{"compound": "CuAg3", "space_group": "P-6m2", "method": "DFT (r2SCAN)", "remark": "doubtful", "mean Fermi velocity [10⁵ m/s]": 12.85}
{"compound": "ZrGe", "space_group": "Cmcm", "method": "WC", "remark": "doubtful", "mean Fermi velocity [10⁵ m/s]": 4.091}
{"compound": "Pd3In", "space_group": "Pm-3m", "method": "rev-vdW-DF2", "remark": "doubtful", "mean Fermi velocity [10⁵ m/s]": 3.423}
{"compound": "Ca2InSn", "space_group": "P4/mmm", "method": "hybrid DFT (HSE06)", "remark": "doubtful", "mean Fermi velocity [10⁵ m/s]": 7.694}
{"compound": "Hf2RhNi", "space_group": "P4/mmm", "method": "MS-PBEl", "remark": "doubtful", "mean Fermi velocity [10⁵ m/s]": 4.120}
{"compound": "HfAuZnIn", "space_group": "F-43m", "method": "DFT (r2SCAN)", "remark": "doubtful", "mean Fermi velocity [10⁵ m/s]": 4.966}
{"compound": "Mg2CuSn", "space_group": "F-43m", "method": "DFT-PBEsol", "remark": "doubtful", "mean Fermi velocity [10⁵ m/s]": 9.709}
{"compound": "Ti2CS", "space_group": "R3m", "method": "DFT (r2SCAN)", "mean Fermi velocity [10⁵ m/s]": 3.212, "Drude plasma energy (mean over directions) [eV]": 1.531, "Drude plasma energy (in the basal plane) [eV]": 1.677, "Drude plasma energy (along c) [eV]": 1.189, "resistivity times mean free path, ρλ (mean over directions) [10⁻¹⁶ Ω m²]": 71.17, "resistivity times mean free path, ρλ (in the basal plane) [10⁻¹⁶ Ω m²]": 58.61}
{"compound": "Sc2NiZn", "space_group": "P4/mmm", "method": "hybrid DFT (HSE06)", "remark": "doubtful", "mean Fermi velocity [10⁵ m/s]": 5.265}
{"compound": "PtGe2", "space_group": "Fm-3m", "system": "on the lattice of PtSn2", "method": "WC", "remark": "doubtful", "mean Fermi velocity [10⁵ m/s]": 7.048}
{"compound": "ordered W0.5Mo0.5Rh", "space_group": "Pmm2", "method": "DFT (LDA)", "remark": "doubtful", "mean Fermi velocity [10⁵ m/s]": 4.983}
{"compound": "alpha-Ta2C", "system": "-0.8% biaxial strain in the (11-20) plane", "method": "DFT-PBEsol", "remark": "doubtful", "mean Fermi velocity [10⁵ m/s]": 4.101}
{"compound": "WZrGe2", "space_group": "P-6m2", "method": "DFT-PBEsol", "mean Fermi velocity [10⁵ m/s]": 4.195, "shear modulus (Hill average) [GPa]": 75.88, "Young's modulus (Hill average) [GPa]": 196.2, "elastic constant C11 [GPa]": 216.4, "elastic constant C12 [GPa]": 93.75, "elastic constant C13 [GPa]": 138.0}
{"compound": "Ba3Y", "space_group": "P4/mmm", "method": "DFT (r2SCAN)", "remark": "doubtful", "mean Fermi velocity [10⁵ m/s]": 2.429}
{"compound": "ordered HfZn0.5Cd0.5", "space_group": "P4/mmm", "method": "SCAN", "mean Fermi velocity [10⁵ m/s]": 4.009}
{"compound": "LaScZn2", "space_group": "Fm-3m", "method": "hybrid DFT (HSE06)", "mean Fermi velocity [10⁵ m/s]": 3.627}
{"compound": "CrB-type SrSi", "space_group": "Cmcm", "method": "optB88-vdW", "remark": "doubtful", "mean Fermi velocity [10⁵ m/s]": 3.918}
{"compound": "AuSnSb", "space_group": "F-43m", "method": "DFT (LDA)", "mean Fermi velocity [10⁵ m/s]": 7.021, "shear modulus (Hill average) [GPa]": 11.10, "Young's modulus (Hill average) [GPa]": 31.84, "elastic constant C11 [GPa]": 113.6, "elastic constant C12 [GPa]": 64.80, "elastic constant C44 [GPa]": 6.13}
{"compound": "TaHfMoRh", "space_group": "P4mm", "system": "on the lattice of TaNbMoRh", "method": "HSEsol", "remark": "doubtful", "mean Fermi velocity [10⁵ m/s]": 3.676}
{"compound": "B2 MnPd", "system": "+3.6% shear strain between [110] and [001]", "method": "DFT (r2SCAN)", "remark": "not the ground state; doubtful", "mean Fermi velocity [10⁵ m/s]": 5.529}
{"compound": "HfTaSi2", "space_group": "P4/mmm", "system": "on the lattice of HfTaAl2", "method": "DFT (r2SCAN)", "remark": "doubtful", "mean Fermi velocity [10⁵ m/s]": 5.339}
{"compound": "MgVPd2", "space_group": "P4/mmm", "method": "mBEEF", "remark": "doubtful", "mean Fermi velocity [10⁵ m/s]": 3.654}
{"compound": "MoGe", "space_group": "Pm-3m", "system": "on the lattice of MoSi", "method": "DFT (LDA)", "remark": "doubtful", "mean Fermi velocity [10⁵ m/s]": 4.387}
{"compound": "Y2AuIn", "space_group": "P4/mmm", "method": "AM05", "remark": "doubtful", "mean Fermi velocity [10⁵ m/s]": 4.202}